Simulation summary

Crystal  Space group  Case  Theory  Mean distance from Ti to its 12 nearest neighbours [Å]
Au2Ti3Hf3  No. 51  (2,2) superlattice  r²SCAN  2.963
Pt3Fe3NbTi  No. 25  (1,1) superlattice  PBEsol  2.673